Formula; Symmetry; Functional; Result
La2Rh3GeSi4; P-4m2; DFT (r2SCAN); "number of electrons in occupied 4s states per Ge atom 1.3; occupied Ge 4s band centre relative to EF -9.00 eV; number of electrons in occupied 4p states per Ge atom 2.7; occupied Ge 4p band centre relative to EF -4.45 eV; number of electrons in occupied 3p states per Si atom 2.7; occupied Si 3p band centre relative to EF -3.51 eV"
V₂IrC; R3m; DFT (r2SCAN); "density of states at the Fermi level with spin-orbit coupling 0.40 per eV per atom; spin-orbit-corrected cohesive energy E_coh 6.42 eV per atom"
YPdZnIn; F4̄3m; DFT (r2SCAN); "mean Bader effective charge QB of Y 1.61 e; mean Bader effective charge QB of Pd -1.16 e; mean Bader effective charge QB of Zn -0.41 e; mean Bader effective charge QB of In -0.04 e"
NaNi4(CO3)3(OH)3·3H2O; P63; r2SCAN+U+rVV10; "number of electrons in occupied 3d states per Ni atom 8.2; VBM-referenced center of mass of the occupied Ni 3d partial DOS -2.43 eV; number of electrons in occupied 1s states per H atom 0.3; VBM-referenced center of mass of the occupied H 1s partial DOS -7.26 eV; number of electrons in occupied 2p states per C atom 1.4; VBM-referenced center of mass of the occupied C 2p partial DOS -6.65 eV"
Sr2PtGaN; P21/m; DFT (r2SCAN); "Sr 4d PDOS at EF (states/eV/Sr atom) 0.26; Pt 5d PDOS at EF (states/eV/Pt atom) 0.11; Ga 4s PDOS at EF (states/eV/Ga atom) 0.068; Ga 4p PDOS at EF (states/eV/Ga atom) 0.31; N 2p PDOS at EF (states/eV/N atom) 0.19"
Ta₂Cr; I4/mmm; DFT (r2SCAN); "magnitude of the Cr spin magnetic moment with spin-orbit coupling 0.61 μ_B; net spin magnetic moment including spin–orbit interaction 0.44 μB per formula unit"
Sr₂RhIrSn₄; Amm2; DFT (r2SCAN); average interband contribution to Im(ε) in the 800–2500 nm range 23
Na₂Ca₃Br₆Cl₂; R3̄m; r2SCAN+rVV10; "B/G ratio 2.61; longitudinal wave speed cL 3.12 km s⁻¹; shear wave velocity 1.57 km s⁻¹; Debye velocity 1.76 km s⁻¹; Debye temperature 166 K; minimum lattice thermal conductivity κ_min 0.35 W m-1 K-1"
Cu₇Ag; Cmmm; DFT (r2SCAN); "absorptive part of the interband relative permittivity at 0.5 eV 6.9; absorptive part of the interband relative permittivity at 0.75 eV 2.1; absorptive part of the interband relative permittivity at 1 eV 0.91; absorptive part of the interband relative permittivity at 1.25 eV 0.47; absorptive part of the interband relative permittivity at 1.5 eV 0.33; absorptive part of the interband relative permittivity at 2 eV 7.0"
SrMg₂O₃; Immm; DFT (r2SCAN); "stiffness coefficient c44 113 GPa; stiffness coefficient c55 38.5 GPa; stiffness coefficient c66 99.3 GPa"
Nb₃MnRu₄; Pmmm; DFT (r2SCAN); "zz component of the Mn electric-field-gradient tensor in its principal axis system -0.84 ×10²¹ V/m²; asymmetry parameter of the electric field gradient at Mn 0.26; Mn quadrupolar coupling constant CQ (absolute value) 6.73 MHz; highest-frequency Mn NQR line 1.99 MHz"
TaIrZn; P-62m; DFT (r2SCAN); "mean Bader effective charge QB of Ta 1.34 e; mean Bader effective charge QB of Ir -1.47 e; mean Bader effective charge QB of Zn 0.13 e"
YIr₄B₄; P4₂/n; DFT (r2SCAN); "absorptive part of the interband relative permittivity at 0.5 eV 47; absorptive part of the interband relative permittivity at 0.75 eV 32; absorptive part of the interband relative permittivity at 1 eV 18; absorptive part of the interband relative permittivity at 1.25 eV 18; absorptive part of the interband relative permittivity at 1.5 eV 17; absorptive part of the interband relative permittivity at 2 eV 19"
K₂PaTe₃; C2/m; r2SCAN+rVV10; "number of electrons in occupied 3p states per K atom 6.0; VBM-referenced center of mass of the occupied K 3p partial DOS -14.30 eV; number of electrons in occupied 6d states per Pa atom 2.5; number of electrons in occupied 5f states per Pa atom 1.8; VBM-referenced center of mass of the occupied Pa 5f partial DOS -0.66 eV; number of electrons in occupied 5s states per Te atom 1.7"
Sr₂CaTi₃O₉; Pm; DFT (r2SCAN); electron effective mass 1.00 m0
YMg7Cu5; Imm2; DFT (r2SCAN); "C_abs/V of a small sphere in water (400–700 nm) 21 μm²/μm³; C_abs/V of a small sphere in water (700–1350 nm) 2.6 μm²/μm³"
Ti₃Mo₂In; P4/mmm; DFT (r2SCAN); product of resistivity and electron mean free path along the least favourable axis 50.2 ×10⁻¹⁶ Ω m²
Mn₃RhP₂; Pmc2₁; DFT (r2SCAN); "shear modulus 57.0 GPa; tensile modulus 145 GPa; Poisson's coefficient ν 0.27; theoretical density 6.81 g cm⁻³; modulus of hydrostatic compression 106 GPa; universal anisotropy 0.15"
CsMoF₆; Immm; r2SCAN+U; "Mo quadrupolar coupling constant CQ (absolute value) 9.30 MHz; highest-frequency Mo NQR line 2.79 MHz"
Y₂ScZn; P4mm; DFT (r2SCAN); "d ln μ/d ln V of the magnetic moment μ -0.28; modulus of hydrostatic compression 51.3 GPa"
Cs₃Ag₂CaBr₉; P3̄m1; r2SCAN+rVV10; "absorptive part of the interband relative permittivity at 3 eV 0.05; absorptive part of the interband relative permittivity at 5 eV 0.55"
Zr₂AlSn₃; Amm2; DFT (r2SCAN); g(EF) 0.30 per eV per atom
Ca₂CrRuO₆; C2/m; r2SCAN+U; "mean Bader effective charge QB of Ca 1.61 e; mean Bader effective charge QB of Cr 1.93 e; mean Bader effective charge QB of Ru 2.09 e; mean Bader effective charge QB of O -1.21 e"
BaAgCdCl6; C2; r2SCAN+rVV10; "minimum silver–chlorine bond distance d_min 2.46 Å; minimum cadmium–chlorine bond distance d_min 2.54 Å; minimum barium–chlorine bond distance d_min 3.05 Å"
CaLa₂YBi₄; P2/m; r2SCAN+rVV10; "mean Bader effective charge QB of Ca 1.39 e; mean Bader effective charge QB of La 1.54 e; mean Bader effective charge QB of Y 1.71 e; mean Bader effective charge QB of Bi -1.54 e"
Y2IrCu3Ga4; P-4m2; DFT (r2SCAN); density of states at the Fermi level with spin-orbit coupling 0.46 per eV per atom
TlTiO(PO4); Pnna; DFT (r2SCAN); "density of states effective mass for electrons 3.4 m0; effective density of states for electrons at T = 300 K 1.6e+20 cm^-3; ΔE to next CB 0.00 eV; hole effective mass mp* 1.4 m0; hole DOS mass mdh 1.6 m0; effective density of states in the valence band at 300 K 4.9e+19 cm^-3"
PrAuBi2; P4/nmm; r2SCAN+rVV10; "minimum gold–bismuth bond distance d_min 2.96 Å; closest Bi–Bi contact distance 3.28 Å; minimum praseodymium–bismuth bond distance d_min 3.32 Å"
Ca3Mn2O7; Cmc21; r2SCAN+U; "electron mass parallel to the b-axis 0.35 m0; me* along c 0.37 m0"
ScTi2Pt2In3; Amm2; DFT (r2SCAN); atomic volume 18.8 Å^3/atom
Cu5GaSe6; Fmm2; DFT (r2SCAN); E_form -0.33 eV per atom
Ac₂HgPuO₈; P2/m; DFT (r2SCAN); magnitude of the Pu spin magnetic moment with spin-orbit coupling 0.37 μ_B